Calculated properties

Calculations on Sn at the Σ3 (111) symmetric tilt boundary about [1-10] in bcc W (substitutional solute on the W site, 2.87 atoms nm⁻²) with PBEsol+SOC + Landauer transport (remark: the same calculation in r2SCAN missed its lab check on pure metals' clean boundaries; may not be converged) yield a solute-induced increase in specific grain boundary resistance of 0.29 fΩ m², a resistance-area product of 1.74 fΩ m², an average probability of electron reflection of 57.9 % and a Landauer–Büttiker conductance per unit area of 0.3336 ×10¹⁵ S/m².

Calculations on F at the Σ9 (114)[1-10] symmetric tilt boundary in face-centred cubic Ir (substitutional solute on the Ir site, 0.8 atoms nm⁻²) with LAK + Landauer transport (remark: the same calculation in r2SCAN missed its lab check on pure metals' clean boundaries; a lower structure may exist; may not be converged) yield a solute-induced increase in specific grain boundary resistance of 0.001 fΩ m², a resistance-area product of 0.571 fΩ m², an average probability of electron reflection of 53.5 % and a Landauer–Büttiker conductance per unit area of 0.9364 ×10¹⁵ S/m².

Calculations on Sc at the Σ3 (111)[1-10] symmetric tilt grain boundary (coherent twin) in fcc Cu (substituting for Cu, 1.51 solute atoms per nm²) with r²SCAN + Landauer transport (remark: this method missed its lab check on pure metals' clean boundaries; the solute hardly binds there; the solute's site lies off the boundary plane; may not be converged) yield a solute-induced increase in specific grain boundary resistance of 0.124 fΩ m², a resistance-area product of 0.149 fΩ m², an average probability of electron reflection of 14.3 % and a Landauer–Büttiker conductance per unit area of 0.9568 ×10¹⁵ S/m².